First-principles data

Li2BaAs2 in I4/mmm, (100) surface, 13.5 Å thick film | r2SCAN | E_vac − E_VBM: 2.94 eV
InAl4N5 in Imm2, neutral Al self-interstitial, 50-atom host supercell | r2SCAN (remark: doubtful: the result may have an error that comes from the set-up or the analysis) | largest host-atom relaxation distance: 2.304 Å
La2Pt3Zn4In in P-4m2 | MS-PBEl | electronic density of states near the Fermi level (within about 0.4 eV): 0.541 states/eV per atom
Ga3NP2 in I-4m2, (100) surface, 7.3 Å thick film | HSEsol | E_vac − E_VBM: 5.51 eV
BaSrMg2Bi4 in I4mm | PBEsol | volume per atom: 31.9 Å³/atom
MgGa2Te4 in C2 | B3PW91 | calculated band-gap energy: 2.64 eV
LiNbO3-type ZnTiO3 | HSE06 | calculated max. energy gap near EF: 4.487 eV | calculated energy separation between the highest filled and lowest empty states: 4.487 eV; vs experiment: ZnTiO3 (R-3): band gap = 3.1 eV
InClBr2 in C2, sheet, 2 layers | rVV10 | E_vac − E_CBM: 4.89 eV
HfPtSi in Pnma, Nb substituting for Hf, 1 in 8 | PET-OMAD-S+D3(BJ) (machine-learned potential) | ΔE_sub: 0.89 eV
LaYS2 in R-3m, (11-20) surface, 5.9 Å thick film | MS-PBEl | electron work function: 2.08 eV
TaNb2MoC2 in P3m1 | HSEsol | electronic density of states near the Fermi level (within about 0.4 eV): 0.279 states/eV per atom
Hf2In5, slab model of the (100) surface, thickness ≈ 10 Å | HSE06 | electron work function: 3.81 eV
LaPtGeSi in P2_1/m | PBEsol (remark: doubtful: it relaxed to a cell whose proportions differ from the given one's by over 8%) | Debye temperature derived from elastic moduli: 308.1 K
Bi2CN17 in P1, large pair separation | r²SCAN+D4 | calculated max. energy gap near EF: 1.099 eV | calculated energy separation between the highest filled and lowest empty states: 0.741 eV
SrLaPd2As2 in P-3m1, substitutional Ba on the Sr site, 1 out of 4 | r2SCAN | electronic density of states near the Fermi level (within about 0.4 eV): 0.307 states/eV per atom
La5GeSi2 in Fmmm, neutral Si on the Ge site, vs. pure elements, 32 atoms/cell | PBEsol | ΔEf: 0.30 eV